At the DFT-HSE06 level, La substituting for Sr in SrSiO3 (space group Pm-3m) (1 in 8) (remark: doubtful) shows a net spin moment of the cell of 0.000 μB and a largest spin moment on one atom of 0.000 μB.
At the DFT-HSE06 level, a (100)-cut slab of Mg6AuGa (~7 Å thick ({110} of the parent tetragonal lattice), outermost Mg replaced by Cd) shows a work function of 4.11 eV.
According to MS-B86bl, Ge_Al in V-phase Sc2AlSi2 (substitution level 1/6) (remark: doubtful: it includes the strain energy of another functional's geometry) has a substitution energy of 0.86 eV.
According to HISS, Zr_Hf in HfTa2N (space group P4/nmm) (substitution level 1/8) has a density of states within about 0.4 eV of the Fermi level of 0.418 states/eV per atom.
According to DFT-HSE06, Sc8Se3S4 (space group C2/m) has a density of states within about 0.4 eV of the Fermi level of 0.400 states/eV per atom.
According to DFT-PBEsol, the Ra2GeO4(100) surface (space group I4/mmm) (thickness t = 10.1 Å) has a surface energy of 0.89 J/m2.
At the DFT-HSE06 level, the Y6AsSb5(010) surface (space group C2/m) (thickness t = 12.8 Å) shows a calculated band gap of 0.00 eV.
At the mBEEF level, neutral V_Sb (next to 1 Ga and 3 In) in ordered In0.75Ga0.25P0.5Sb0.5 (space group Pm) (simulation box of 32 atoms) shows a density of states within about 0.4 eV of the Fermi level of 0.126 states/eV per atom.